DFT results

According to r2SCAN meta-GGA, the (010) facet of Au₂Hg₂Pd₅Sb in No. 65 has a work function φ of 4.5 eV.
According to r2SCAN meta-GGA, the (130) surface of TaPt2 in Cmcm has a work function φ of 4.9 eV.
At the r2SCAN meta-GGA level, the (101̄2) facet of eta-MgZn₂ shows a work function φ of 3.8 eV.
At the r2SCAN meta-GGA level, the (001) facet of AlBiS₂ in No. 13 shows a work function φ of 4.6 eV.
At the r2SCAN meta-GGA level, the (001) surface of Y2NiRhBi2 in P-4m2 (no spin) shows a work function φ of 3.9 eV.
According to r2SCAN meta-GGA, the (110) surface of K3Au2In5 in Ibam has a work function φ of 1.9 eV.
According to r2SCAN meta-GGA, the (201) facet of B₂FeSc in No. 62 has a work function φ of 3.9 eV.
According to r2SCAN meta-GGA, the (011̄) facet of Ag₁₃Zn₂ in No. 2 has a work function φ of 4.1 eV.
At the r2SCAN meta-GGA level, the (112) facet of Au₂Y in No. 139 shows a work function φ of 3.3 eV.
At the r2SCAN meta-GGA level, the (210) surface of Ti3P-type Nb3Si in P42/n shows a work function φ of 4.0 eV.
At the r2SCAN meta-GGA level, the (10-13) surface of Ni2Ge in P63/mmc (no spin) shows a work function φ of 4.7 eV.
At the r2SCAN meta-GGA level, the (130) surface of V3Be2Si in Cmcm shows a work function φ of 4.7 eV.